r²SCAN predicts that Nd₃HoZr₄O₁₄(202̄5) surface [R3̄m] has a surface energy γ of 1.29 J/m^2.
r²SCAN+rVV10 predicts that ZnGaSbTe [R3m] (elements: metals) has a lowest energy change on exchanging the positions of two dissimilar atoms of 0.51 eV.